DFT (r2SCAN) run on Cu2Rh2La3Ge4 (Immm) finished: cell volume per atom = 20.3 Å³/atom
DFT (r2SCAN) run on MgCO3 (P321) finished: heat of formation = -2.18 eV per atom; vs expt.: MgCO3 (R-3c): formation enthalpy = -2.305 eV/atom (298 K)
r2SCAN+U run on Mn12O17F7 (P1) finished: computed band gap in the semiconducting spin channel = 3.34 eV
DFT (r2SCAN) run on Pd12Cr3Mg (P4/mmm) finished: g(E_F) = 1.21 per eV per atom
DFT (r2SCAN) run on NiCo3Sc2 (P63/mmc) finished: g(E_F) = 0.54 per eV per atom
DFT (r2SCAN) run on PaPdCu4 (F-43m) finished: heat of formation = -0.27 eV per atom
DFT (r2SCAN) run on AuCoV4C2 (P-6m2) finished: 2p orbital population per C atom (occupied states) = 3.3, band center ε_2p − E_F of occupied C states = -4.64 eV
r2SCAN+rVV10 run on Sr2CN2I2 (C2/m) finished: principal component of the electric field gradient at the nitrogen site = 1.37 ×10²¹ V/m², asymmetry parameter of the electric field gradient at N = 0.35, absolute value of eQV_zz/h at the nitrogen nucleus = 0.677 MHz, highest N NQR frequency = 0.566 MHz, principal component of the electric field gradient at the iodine site = 6.20 ×10²¹ V/m², asymmetry parameter of the electric field gradient at I = 0.27
r2SCAN + SOC run on C9H10BrNO (Cc) finished: bandgap (r2SCAN, SOC included) = 3.17 eV
GW (G₀W₀@r2SCAN) run on ZnMoTeO6 (P21212) finished: computed minimum direct band gap = 4.89 eV, quasiparticle renormalization factor Z at the VBM = 0.77, Z factor at the conduction band edge = 0.78, computed band gap with SOC = 4.77 eV, computed minimum direct band gap with spin-orbit coupling = 4.86 eV
DFT (r2SCAN) run on Co2TbGe2 (I4/mmm) finished: d_NN(Co–Ge) = 2.32 Å, d_NN(Tb–Ge) = 3.11 Å
DFT (r2SCAN) run on Pd9YSr2 (R-3m) finished: g(E_F) = 0.55 per eV per atom
DFT (r2SCAN) run on Pu2SrK3O9 (Cm) finished: hole effective mass along b = 5.9 m_0
DFT (r2SCAN) run on YMg6Zn2 (P4/mmm) finished: abs. cross section per particle volume (small sphere in water, 400–700 nm) = 9.2 μm²/μm³, abs. cross section per particle volume (small sphere in water, 700–1350 nm) = 3.3 μm²/μm³
DFT (r2SCAN) run on Li3Mn2HfSe6 (C2/m) finished: d_NN(Hf–Se) = 2.66 Å, d_NN(Mn–Se) = 2.66 Å, d_NN(Li–Se) = 2.75 Å
r2SCAN+rVV10 run on Au2Ca2Sb (Immm) finished: unscreened intraband plasma energy = 4.68 eV, minimum Drude plasma frequency over polarization directions = 3.32 eV, lowest-energy plasmon = 11.25 eV, solar absorptance at zero transmittance = 46 %, daylight transmission at 10 nm thickness = 22 %, spectral extent of optical hyperbolicity = 0.00 eV